Computed values

Task: estimate the DFT (PBEsol) result for ScAl3O6 (scandium aluminum oxide) (Cm, no. 8).
Answer: volume per atom 10 Å³ per atom

Task: estimate the PBE+D3(BJ) result for Cd2AsCl (R3m, no. 160).
Answer: volume per atom 29 Å³ per atom